DFT results

## AuZr2 [I4/mmm]
SevenNet-0 (machine-learned potential) results
frequency of the lowest Γ-point optical mode (negative values denote imaginary frequencies): 78.94 1/cm

## InN3Sc2 [Immm], on the lattice of YSc2N3
DFT (PBEsol) results
frequency of the lowest Γ-point optical mode (negative values denote imaginary frequencies): 119.6 1/cm

## InAlAsBi [R3m], on the lattice of InAlAsSb
PBE+D3(BJ) results
frequency of the lowest Γ-point optical mode (negative values denote imaginary frequencies): 30.67 1/cm

## AlInS3 [R32]
SevenNet-l3i5 (machine-learned potential) results
frequency of the lowest Γ-point optical mode (negative values denote imaginary frequencies): 74.16 1/cm

## cubic potassium niobate, +1% biaxial strain in the (001) plane
PET-MAD-S 1.6+D3(BJ) (machine-learned potential) results
frequency of the lowest Γ-point optical mode (negative values denote imaginary frequencies): -239.3 1/cm

## gamma-indium monoselenide, +3% uniaxial strain along [0001], other dimensions held
optB88-vdW results
frequency of the lowest Γ-point optical mode (negative values denote imaginary frequencies): 39.80 1/cm

## ordered PtGe0.25Si0.75 [Pm]
PET-OMat-S (machine-learned potential) results
frequency of the lowest Γ-point optical mode (negative values denote imaginary frequencies): -30.88 1/cm

## Co8NbTi2W [Pmm2]
SevenNet-l3i5 (machine-learned potential) results
frequency of the lowest Γ-point optical mode (negative values denote imaginary frequencies): 11.08 1/cm

## ordered WSe1.5S0.5, two-dimensional (2D) nanosheet, +2% biaxial strain in its plane
PET-OMAD-S (machine-learned potential) results
frequency of the lowest Γ-point optical mode (negative values denote imaginary frequencies): 97.64 1/cm

## Hf3Si3As8 [C2]
PET-OMat-S+D3(BJ) (machine-learned potential) results
frequency of the lowest Γ-point optical mode (negative values denote imaginary frequencies): 40.46 1/cm

## C2SiZr [P63mc]
SevenNet-l3i5 (machine-learned potential) results
frequency of the lowest Γ-point optical mode (negative values denote imaginary frequencies): 51.54 1/cm

## AgCuAl2 [P-3m1]
DFT (PBE) results
frequency of the lowest Γ-point optical mode (negative values denote imaginary frequencies): 108.9 1/cm